Compound; System; Functional; Remark; Result
isolated slab with 3 metal-atom layers built from bulk ferroelectric Pca21 HfO2 in the (001) orientation; polar axis c, 1×2 cell, with 1 × (O²⁻ added on the positive face and O²⁻ taken off on the negative face) per 52 Å² cell; r2SCAN on r2SCAN+rVV10 geometries; "not checked against measurements; it may have no barrier to the lower form; only metastable"; "surface energy per unit area (mean of both faces) 2.11 J m⁻²; ΔE vs. bulk monoclinic (P21/c) 1211.7 meV per cation; ΔE per added surface charge pair vs. the bare slab (ΔE < 0 is favorable) -2.145 eV; vacuum level step across the film (positive-polarization side minus negative-polarization side) 0.77 eV"
a free-standing (001) film of 6 cation layers cut from polar orthorhombic (Pca21) Hf0.5Zr0.5O2; polar axis c, Hf and Zr in alternate planes, with 1 × (F⁻ added on the positive face and O replaced by F on the negative face) per 26 Å² cell; r2SCAN+rVV10; not checked against measurements; "surface energy per unit area (mean of both faces, relative to the crystal and free HF and H2O at 0 K) 1.27 J m⁻²; energy with respect to the bulk monoclinic (P21/c) phase and isolated HF and H2O molecules at 0 K 388.6 meV per cation; bulk energy of the parent phase with respect to monoclinic P21/c bulk 39.3 meV per cation; vacuum level step across the film (positive-polarization side minus negative-polarization side) -0.94 eV"
unsupported 5-cation-layer ZrO2 (001) slab cleaved from the tetragonal P42/nmc phase; indexed on a 3.6 × 3.6 × 5.2 Å cell, bare; LDA on r2SCAN+rVV10 geometries; not checked against measurements; "surface energy per unit area (mean of both faces) 1.66 J m⁻²; ΔE vs. bulk monoclinic (P21/c) 590.0 meV per cation; bulk energy of the parent phase with respect to monoclinic P21/c bulk 54.7 meV per cation; abs(E_vac(top face) − E_vac(bottom face)) 0.01 eV"